Simulation summary

| Compound | Case | Functional | Remark | Initial-state Zn 1s binding-energy shift (relative to its element's mean in the defect-free film) [eV] | Initial-state Zn 1s binding-energy shift (relative to the same atom without the defect) [eV] |
|---|---|---|---|---|---|
| amorphous In-Ga-Zn oxide (In:Ga:Zn = 2:1:1) | Zn atom (bonded to 4 O; 3.97 Å from the defect) at an O vacancy (charge +2; the missing O was bonded to 3 In and 1 Ga; nearest metals In at 2.2 Å, In at 2.3 Å, Ga at 2.4 Å, In at 2.5 Å and In at 3.3 Å) | r2SCAN | not checked against measurements; a learned potential made the glass; without the cell's charged background, about 0.2 eV higher per unit of positive charge; with the core hole its sign may differ | -0.56 | 0.09 |
| amorphous Ga-Zn oxide (Ga:Zn = 2:1) | Zn atom (with a share of the trapped electrons; neighbours O at 2.01, 2.01 and 2.23 Å; nearest metal Ga at 2.49 Å; 1.6 Å from the defect) at an O vacancy (charge 0; the missing O was bonded to 2 Ga and 1 Zn; nearest metals Zn at 1.6 Å, Ga at 1.7 Å, Ga at 2.4 Å, Ga at 3.1 Å and Ga at 3.2 Å) | r2SCAN | not checked against measurements; a learned potential made the glass; with the core hole its sign may differ | 0.88 | 0.58 |
| amorphous In-Zn oxide (In:Zn = 1:1) | Zn atom (bonded to 4 O; 2.31 Å from the defect) at interstitial H (charge +1; as a hydroxyl; nearest metals Zn at 2.3 Å, Zn at 2.3 Å, Zn at 2.6 Å, Zn at 2.9 Å and In at 3.0 Å) | r2SCAN | not checked against measurements; a learned potential made the glass; without the cell's charged background, about 0.2 eV higher per unit of positive charge; with the core hole its sign may differ | 0.26 | 0.23 |
| a-InGaZnO (In:Ga:Zn = 1:3:6) | Zn atom (bonded to 4 O; 3.52 Å from the defect) at interstitial H (charge +1; as a hydroxyl; nearest metals Zn at 2.2 Å, Zn at 2.4 Å, Ga at 2.4 Å, In at 2.7 Å and Zn at 2.8 Å) | r2SCAN | not checked against measurements; a learned potential made the glass; without the cell's charged background, about 0.2 eV higher per unit of positive charge; with the core hole its sign may differ | 0.48 | 0.04 |
| amorphous In-Zn oxide (In:Zn = 2:1) | Zn atom (bonded to 4 O; 2.03 Å from the defect) at an O vacancy (charge +2; the missing O was bonded to 3 In and 1 Zn; nearest metals Zn at 2.0 Å, In at 2.4 Å, In at 2.5 Å, In at 2.6 Å and In at 3.3 Å) | r2SCAN | not checked against measurements; a learned potential made the glass; without the cell's charged background, about 0.2 eV higher per unit of positive charge; with the core hole its sign may differ | 0.68 | 0.58 |
| amorphous In-Ga-Zn oxide (In:Ga:Zn = 1:2:1) | Zn atom (bonded to 4 O; 1.86 Å from the defect) at an O vacancy (charge 0; the missing O was bonded to 1 In and 2 Zn; nearest metals Zn at 1.6 Å, In at 1.6 Å, Zn at 1.9 Å, Ga at 3.4 Å and Ga at 3.6 Å) | r2SCAN | not checked against measurements; a learned potential made the glass; with the core hole its sign may differ | 0.49 | 0.57 |
| amorphous InZnO_x (In/Zn = 5/1) | Zn atom (bonded to 4 O; 3.84 Å from the defect) at an O vacancy holding one H (charge +1; as H on metal; the missing O was bonded to 3 In and 1 Zn; nearest metals In at 2.1 Å, In at 2.2 Å, In at 2.6 Å, Zn at 3.3 Å and In at 3.4 Å) | r2SCAN | not checked against measurements; a learned potential made the glass; without the cell's charged background, about 0.2 eV higher per unit of positive charge; with the core hole its sign may differ | 0.15 | 0.06 |
| a-InGaZnO (In:Ga:Zn = 1:4:1) | Zn atom (bonded to 4 O; 3.00 Å from the defect) at an O vacancy with one H 3.1 Å away (charge -1; as H on metal; the missing O was bonded to 3 Ga; the metals nearest to the vacant site are Ga at 1.6 Å, Ga at 2.3 Å, Ga at 2.6 Å, Ga at 3.0 Å and Zn at 3.2 Å) | r2SCAN | not checked against measurements; a learned potential made the glass; it may ionize in a larger cell; metals trap two of the electrons, and in HSE06 such forms are almost never as stable as charge +1; includes a lasting rearrangement of the glass; without the cell's charged background, about 0.2 eV higher per unit of positive charge; with the core hole its sign may differ | -0.06 | 0.19 |
| a-InGaZnO (In:Ga:Zn = 2:1:3) | Zn atom (bonded to 4 O; 3.69 Å from the defect) at an O vacancy holding two H (charge +2; as one H on metal and a hydroxyl; the missing O was bonded to 4 In; nearest metals In at 2.2 Å, In at 2.2 Å, In at 2.5 Å, Zn at 3.0 Å and In at 3.1 Å) | r2SCAN | not checked against measurements; a learned potential made the glass; includes a lasting rearrangement of the glass; without the cell's charged background, about 0.2 eV higher per unit of positive charge; with the core hole its sign may differ | 0.05 | 0.09 |
| amorphous GaZnO_x (Ga/Zn = 1/1) | Zn atom (neighbours O at 1.93, 1.97, 2.23 and 2.35 Å; H at 1.66 Å; nearest metal Ga at 2.76 Å; 1.66 Å from the defect) at interstitial H (charge -1; as H on metal; nearest metals Zn at 1.7 Å, Ga at 1.8 Å, Zn at 2.6 Å, Ga at 2.7 Å and Zn at 2.7 Å) | r2SCAN | not checked against measurements; a learned potential made the glass; usually not the lowest form at this charge; without the cell's charged background, about 0.2 eV higher per unit of positive charge; with the core hole its sign may differ | 0.24 | 0.07 |
| amorphous InZnO_x (In/Zn = 1/2) | Zn atom (bonded to 5 O; to 4 O without the defect; 2.56 Å from the defect) at interstitial H (charge +1; as a hydroxyl; nearest metals Zn at 2.4 Å, Zn at 2.5 Å, Zn at 2.6 Å, Zn at 2.7 Å and In at 2.7 Å) | r2SCAN | not checked against measurements; a learned potential made the glass; without the cell's charged background, about 0.2 eV higher per unit of positive charge; with the core hole its sign may differ | -0.11 | 0.07 |
| amorphous InGaZnO4 cooled from the melt at 3 K/ps | Zn atom (bonded to 4 O; 2.48 Å from the defect) at an O vacancy holding two H (charge +2; as one H on metal and a hydroxyl; the missing O was bonded to 2 In and 2 Zn; nearest metals In at 2.1 Å, In at 2.1 Å, Zn at 2.2 Å, Zn at 2.5 Å and Ga at 3.4 Å) | r2SCAN | not checked against measurements; a learned potential made the glass; without the cell's charged background, about 0.2 eV higher per unit of positive charge; with the core hole its sign may differ | 0.01 | 0.35 |
| amorphous GaZnO_x (Ga/Zn = 1/2) | Zn atom (bonded to 4 O; 1.65 Å from the defect) at an O vacancy (charge +2; the missing O was bonded to 1 Ga and 2 Zn; nearest metals Zn at 1.7 Å, Ga at 2.6 Å, Zn at 3.1 Å, Zn at 3.2 Å and Ga at 3.3 Å) | r2SCAN | not checked against measurements; a learned potential made the glass; without the cell's charged background, about 0.2 eV higher per unit of positive charge; with the core hole its sign may differ | 0.20 | 0.28 |
| amorphous GaZnO_x (Ga/Zn = 1/5) | Zn atom (bonded to 5 O; 3.20 Å from the defect) at interstitial H (charge -1; as H on metal; nearest metals Zn at 1.6 Å, Zn at 1.8 Å, Zn at 3.0 Å, Zn at 3.0 Å and Zn at 3.2 Å) | r2SCAN | not checked against measurements; a learned potential made the glass; usually not the lowest form at this charge; without the cell's charged background, about 0.2 eV higher per unit of positive charge; with the core hole its sign may differ | -0.20 | -0.08 |
| a-InGaZnO (In:Ga:Zn = 5:1:6) | Zn atom (bonded to 3 O; to 4 O without the defect; 2.08 Å from the defect) at an O vacancy (charge 0; the missing O was bonded to 1 In and 3 Zn; nearest metals In at 1.8 Å, Zn at 1.9 Å, Zn at 2.1 Å, Zn at 2.7 Å and Zn at 3.7 Å) | r2SCAN | not checked against measurements; a learned potential made the glass; with the core hole its sign may differ | 0.60 | 0.60 |
| amorphous InZnO_x (In/Zn = 1/5) | Zn atom (bonded to 4 O; 3.82 Å from the defect) at an O vacancy (charge +2; the missing O was bonded to 2 In and 2 Zn; nearest metals In at 2.4 Å, In at 2.5 Å, Zn at 2.6 Å, Zn at 2.6 Å and Zn at 3.4 Å) | r2SCAN | not checked against measurements; a learned potential made the glass; without the cell's charged background, about 0.2 eV higher per unit of positive charge; with the core hole its sign may differ | -0.19 | -0.04 |
| amorphous GaZnO_x (Ga/Zn = 5/1) | Zn atom (bonded to 4 O; 3.51 Å from the defect) at interstitial H (charge -1; as H on metal; nearest metals Ga at 1.6 Å, Ga at 2.3 Å, Ga at 2.6 Å, Ga at 3.0 Å and Ga at 3.2 Å) | r2SCAN | not checked against measurements; a learned potential made the glass; usually not the lowest form at this charge; without the cell's charged background, about 0.2 eV higher per unit of positive charge; with the core hole its sign may differ | -0.02 | -0.24 |
| a-InGaZnO (In:Ga:Zn = 1:3:2) | Zn atom (bonded to 4 O; 2.82 Å from the defect) at interstitial H (charge -1; as a hydroxyl; nearest metals Zn at 2.4 Å, Zn at 2.4 Å, Zn at 2.4 Å, Ga at 2.6 Å and In at 2.7 Å) | r2SCAN | not checked against measurements; a learned potential made the glass; metals trap two of the electrons, and in HSE06 such forms are almost never as stable as charge +1; includes a lasting rearrangement of the glass; without the cell's charged background, about 0.2 eV higher per unit of positive charge; with the core hole its sign may differ | 0.05 | -0.61 |
| a-InGaZnO (In:Ga:Zn = 1:1:2) | Zn atom (bonded to 4 O; 2.40 Å from the defect) at interstitial H (charge +1; as a hydroxyl; nearest metals Zn at 2.4 Å, Zn at 2.4 Å, Zn at 2.5 Å, In at 2.7 Å and Zn at 2.8 Å) | r2SCAN | not checked against measurements; a learned potential made the glass; includes a lasting rearrangement of the glass; without the cell's charged background, about 0.2 eV higher per unit of positive charge; with the core hole its sign may differ | -0.04 | 0.08 |
| a-InGaZnO (In:Ga:Zn = 2:3:1) | Zn atom (bonded to 4 O; 2.32 Å from the defect) at an O vacancy (charge +2; the missing O was bonded to 1 In, 1 Ga and 1 Zn; nearest metals Zn at 2.3 Å, In at 2.4 Å, Ga at 2.6 Å, In at 3.0 Å and In at 3.2 Å) | r2SCAN | not checked against measurements; a learned potential made the glass; includes a lasting rearrangement of the glass; without the cell's charged background, about 0.2 eV higher per unit of positive charge; with the core hole its sign may differ | 0.52 | 0.69 |
| a-InGaZnO (In:Ga:Zn = 5:1:3) | Zn atom (bonded to 3 O; 3.88 Å from the defect) at an O vacancy holding one H (charge -1; as H on metal; the missing O was bonded to 2 In, 1 Ga and 1 Zn; nearest metals Ga at 1.8 Å, In at 2.1 Å, In at 2.2 Å, Zn at 2.2 Å and In at 3.5 Å) | r2SCAN | not checked against measurements; a learned potential made the glass; it may ionize in a larger cell; metals trap two of the electrons, and in HSE06 such forms are almost never as stable as charge +1; without the cell's charged background, about 0.2 eV higher per unit of positive charge; with the core hole its sign may differ | 1.01 | 0.05 |
| a-InGaZnO (In:Ga:Zn = 1:1:4) | Zn atom (bonded to 5 O; 3.78 Å from the defect) at an O vacancy holding one H (charge -1; as H on metal; the missing O was bonded to 1 Ga and 2 Zn; nearest metals Ga at 1.6 Å, Zn at 1.7 Å, Zn at 2.3 Å, Zn at 3.1 Å and Zn at 3.2 Å) | r2SCAN | not checked against measurements; a learned potential made the glass; metals trap two of the electrons, and in HSE06 such forms are almost never as stable as charge +1; without the cell's charged background, about 0.2 eV higher per unit of positive charge; with the core hole its sign may differ | 0.07 | 0.12 |
| amorphous InZnO_x (In/Zn = 1/3) | Zn atom (bonded to 4 O; 3.64 Å from the defect) at an O vacancy (charge +2; the missing O was bonded to 4 Zn; nearest metals Zn at 1.9 Å, Zn at 2.1 Å, Zn at 2.4 Å, Zn at 2.9 Å and Zn at 2.9 Å) | r2SCAN | not checked against measurements; a learned potential made the glass; without the cell's charged background, about 0.2 eV higher per unit of positive charge; with the core hole its sign may differ | -0.34 | -0.11 |
| a-InGaZnO (In:Ga:Zn = 3:2:1) | Zn atom (bonded to 4 O; 3.31 Å from the defect) at an O vacancy (charge 0; the missing O was bonded to 1 In, 2 Ga and 1 Zn; nearest metals In at 1.6 Å, Ga at 1.6 Å, Ga at 2.7 Å, Zn at 3.1 Å and Ga at 3.2 Å) | r2SCAN | not checked against measurements; a learned potential made the glass; the structure isn't a minimum in HSE06; with the core hole its sign may differ | 0.10 | -0.11 |